Simulation summary

Calculations on a free-standing 2D crystal of GeSb₂Te₄ with DFT (PBEsol) yield a harmonic mean of the directional hole effective masses of 0.228 m_e. Calculations on Pt₂Zn₄GaSi [P6̄2m] with DFT (r2SCAN) yield a ΔH_f of -0.44 eV atom⁻¹. Calculations on Ag₃NO₃Se [R3c] with DFT (PBEsol) yield a cell length a of 8.365 Å, a unit cell dimension c of 11.62 Å, a crystallographic density D_x of 6.574 g/cm3 and an average nearest-neighbor distance of 1.859 Å. Experiment gives it a = 8.462, c = 11.372 Å (α). Calculations on CoGe₂ [C2/m] ((001) biaxial strain, ε = +3%) with HISS yield a calculated energy band gap of 0.00 eV. When unstrained CoGe2 (phase not stated) is measured, the band gap is 0 eV (metallic, no gap). With rev-vdW-DF2, we obtain for HF₃ [P2₁/m] (remark: doubtful) a crystallographic density D_x of 2.014 g/cm3, an average nearest-neighbor distance of 1.191 Å, a cell length a of 3.481 Å and a cell length b of 3.209 Å. With DFT (PBEsol), we obtain for BaPbSn₂O₆ [Pmm2] ((010) biaxial strain, ε = -4.5%) a mean atomic volume of 13.1 Å³/atom. Calculations on CaCo₂As₂ [I4/mmm] (in the YCo₂As₂ lattice) with HSE03 yield a calculated energy band gap of 0.00 eV. Calculations on MgGaF₅ [C2/c] with DFT (PBEsol) yield a mean atomic volume of 11.9 Å³/atom. With hybrid DFT (HSE06), we obtain for Ti₃AlC₂ MAX phase ((112̄0) biaxial strain, ε = -3%) a mean atomic volume of 11.9 Å³/atom. Calculations on Co₃Ni₂ [P3̄m1] with DFT (LDA) (remark: doubtful) yield a net magnetization of 0.14 μ_B/atom. As measured, Co0.6Ni0.4 (alloy, Fm-3m) has a saturation moment per atom of 1.33 μB. Calculations on Mg2Pb3S3Se2 [Imm2] (-1% biaxial strain in the (001) plane) with DFT (r2SCAN) yield a calculated min. direct gap of 0.856 eV. With DFT (r2SCAN), we obtain for ZrSiC2 [Pmm2] an electronic density of states near the Fermi level (within about 0.2 eV) of 0.359 states/eV per atom.